Computed values

According to hybrid DFT (HSE06), Cu2Al2SSe3 (C2) has a lattice constant a of 12.19 Å, a lattice constant b of 5.568 Å, a lattice constant c of 5.555 Å, a density of 4.435 g/cm³, a mean distance to the nearest neighbour of 2.333 Å and a β of the conventional cell of 116.7 °. According to DFT (PBEsol), Sc3Ga2N5 (C2/m) has a bulk modulus of 214 GPa. According to MGGAC, RbBaAs (#129) (remark: doubtful) has a hole mass (harmonic mean over directions) of 1.974 m_e. According to DFT (PBEsol), Al₃P₂As (#156) ((0001) in-plane biaxial strain of +0.75%) has an energy relative to the unstrained cell of 1.286 meV/atom and a mean in-plane stress, positive in tension of 1.301 GPa. At the DFT (LDA) level, GaB₂P₃ (#156) ((0001) in-plane biaxial strain of -0.8%) shows an energy relative to the unstrained cell of 1.623 meV/atom. At the BLYP level, MgY₂GeO₆ (#148) shows an electron effective mass of 0.58 m_e. At the AM05 level, BaLaNO (#160) shows an elastic constant C44 of 16.09 GPa. At the PET-OMat-S+D3(BJ) (machine-learned potential) level, CaSnS₃ (#62) shows a volume of 22.0 Å³/atom. At the SevenNet-0 (machine-learned potential) level, MgLaAgGe₂ (#22) shows a highest zone-centre vibration of the computed cell of 249.5 cm⁻¹. At the r2SCAN+SOC level, Ba2SrMgS4 (P2/m) shows an electron effective mass of 0.46 m_e. According to DFT (r2SCAN), TaVC₂ (#59) has a formation energy of -0.63 eV/atom. According to r2SCAN+rVV10, In₃AlP₄ (#160) (remark: doubtful: it includes the strain energy of another functional's geometry) has a formation energy of -0.42 eV/atom. At the HSE06+D3(BJ) level, Ti₃Sn₂S₅Se₅ (#156) (4 GPa) shows a density of states within about 0.4 eV of the Fermi level of 0.114 states/eV per atom. At the SG4 level, CaCu₂Sn₂ (#12) shows a formation energy of -0.37 eV/atom. According to PET-OMat-S (machine-learned potential), ScPdCu₂Ni₂ (#44) has a bulk modulus of 148 GPa. According to DFT (PBEsol), Sr₂CaMoO₆ (#12) has a hole mass (harmonic mean over directions) of 2.920 m_e, a shear modulus (Hill average) of 50.17 GPa, a Young's modulus (Hill average) of 132.5 GPa, a Poisson's ratio (Hill average) of 0.320 and a longitudinal speed of sound in a polycrystal of 6.177 km/s. According to HSEsol, B₂NP (#31) has a volume of 8.4 Å³/atom. At the DFT (r2SCAN) level, Cu6TaVTe8 (P-4m2) shows a volume of 26.1 Å³/atom. At the DFT (r2SCAN) level, Cd₄Hg₂SSe₅ (#156) (remark: without LO-TO splitting) shows a highest zone-center phonon of 258 cm-1. According to hybrid DFT (HSE06), Ru2CoAl4 (R-3m) (remark: without LO-TO splitting) has a highest zone-center phonon of 355 cm-1. According to PET-OMat-S (machine-learned potential), WPt2Ni (I4/mmm) has a bulk modulus of 261 GPa. At the DFT (PBEsol) level, YInGa₂N₄ (#82) ((001) in-plane biaxial strain of -1.2%) shows a calculated smallest direct gap of 1.624 eV. At the PET-OMat-S (machine-learned potential) level, Ca₂Pd₃ (#71) shows a shear modulus (Hill average) of 23.55 GPa, a Young's modulus (Hill average) of 63.57 GPa, a Poisson's ratio (Hill average) of 0.349, a longitudinal speed of sound in a polycrystal of 4.068 km/s, a transverse speed of sound in a polycrystal of 1.957 km/s and an elastic Debye temperature of 235.3 K. At the MS2 level, RbMgP (P4/nmm) (on the lattice of KMgP) shows a calculated band gap of 2.08 eV.